| formula | system | theory | remark | result |
|---|---|---|---|---|
| gaseous InMe2(CF3) | name: dimethyl(trifluoromethyl)indium | G0W0@ωB97X-D3(BJ)//ωB97X-D3(BJ) | not checked against measurements | binding energy of occupied level 14 counted down from the HOMO, degenerate levels counted once 24.8 eV; binding energy of occupied level 15 counted down from the HOMO, degenerate levels counted once 24.8 eV; binding energy of occupied level 16 counted down from the HOMO, degenerate levels counted once 37.0 eV; binding energy of occupied level 17 counted down from the HOMO, degenerate levels counted once 39.7 eV |
| gaseous GeH2(NMe2)2 | name: bis(dimethylamino)germane | G0W0@ωB97X-D3(BJ)//ωB97X-D3(BJ) | not checked against measurements | binding energy of occupied level 14 counted down from the HOMO, degenerate levels counted once 20.8 eV; binding energy of occupied level 15 counted down from the HOMO, degenerate levels counted once 22.8 eV; binding energy of occupied level 16 counted down from the HOMO, degenerate levels counted once 27.5 eV |
| gaseous ZnCl2(PMe3) | name: dichloro(trimethylphosphine)zinc | G0W0@ωB97X-D3(BJ)//ωB97X-D3(BJ) | not checked against measurements | binding energy of occupied level 14 counted down from the HOMO, degenerate levels counted once 23.3 eV; binding energy of occupied level 15 counted down from the HOMO, degenerate levels counted once 23.7 eV; binding energy of occupied level 16 counted down from the HOMO, degenerate levels counted once 25.5 eV |